Q: What does ωB97M-V//PBE0-D3(BJ) give for gaseous PdBr?
A: The electronic ground-state spin multiplicity is 2.

Q: What does rev-vdW-DF2 give for Mo(321) with adsorbed cyclo-CH(CH2CH3)CH2CH2CH2CH2CH2 (remark: this method missed its lab check)?
A: The adsorption energy E_ads (negative = bound) is -0.95 eV and the formation energy referenced to gas-phase CH4 and H2 is 4.05 eV.

Q: What does ωB97M-V//ωB97X-D3(BJ) give for the gas-phase dissociation SiEt(OMe)2⁺ → SiEt(OMe) + OCH3⁺ (rearranged) (remark: not checked against measurements)?
A: The energy change on dissociation at 0 K is 4.61 eV.

Task: estimate the r2SCAN+rVV10 result for aluminum and tungsten co-doped tetragonal-phase ZrO2 (P42/nmc), at 6.25% and 3.12% of cation sites, respectively (zero stress, one Zr29Al2WO64 special quasirandom structure (SQS)) (remark: the tetragonal cell is distorted, and is tetragonal only on average).
Answer: average effective coordination number of O 3.0 and average bond length lav of O 2.094 Å

Task: estimate the transition-state theory on rev-vdW-DF2//r2SCAN+rVV10 result for the reaction N-[C3H7Cl2Si]* + MoO2Cl2 → N-MoOCl2(O[C3H7Cl2Si])* at a full inhibitor layer of trichloro(propyl)silane (bound by Si(nPr)Cl3 + H* → SiC3H7Cl2* + HCl; 2.6 per nm²) on a-Si3N4 with 4.3 NH2/nm² and 4.3 NH/nm² (1.16 nm² surface unit cell, gas-phase pressure of 10 Pa) (remark: not checked against measurements; its edge-sharing tetrahedra may be unusually reactive; one patch of a glass that a learned potential made; the product can fall back, so it assumes a further step that takes 1 s; the slab has a lower form; the top may be a constrained point on the way into the layer; with estimated vibrations).
Answer: log10(net TOF / s⁻¹) at 250 °C, without competing reactions -19.6, log10(net TOF / s⁻¹) at 400 °C, without competing reactions -15.3 and log10(net TOF / s⁻¹) at 550 °C, without competing reactions -13.7

Task: estimate the ωB97M-V//r2SCAN+rVV10 result for the reaction Zr(CH3)3* + F* → Zr vacancy + ZrF(CH3)3(g) at a top Zr atom (originally bonded to already come out onto the surface, 6.4 Å from its site, and has 6 F) on fluorinated m-ZrO2(-111) with 18.0 F/nm² (rebuilt surface structure, A_cell = 1.33 nm²) (remark: not checked against measurements; the surface has many rebuilt forms, and lower ones may exist; the surface is metastable, as it has a lower form).
Answer: E_des(etch product) 2.13 eV

Task: estimate the B2GP-PLYP-D3(BJ)//ωB97X-D3(BJ) result for the gas-phase dissociative electron attachment e⁻ + GeF4(PMe3) → GeF4⁻ + PMe3 (remark: not checked against measurements).
Answer: thermodynamic energy threshold E_thr at 0 K -0.49 eV

Q: What does r2SCAN meta-GGA give for F_O in amorphous In-Zn oxide (In:Zn = 1:1) (at an O site with original In–O bond lengths of 2.08, 2.12 and 2.15 Å, EF at the CBM, referenced to ½F2 and ½O2) (remark: a learned potential made the glass; not checked against measurements; one site in one model; may include the glass's own relaxation; in a larger cell the conduction band may take its electrons)?
A: The formation energy in charge state -1 is -0.11 eV.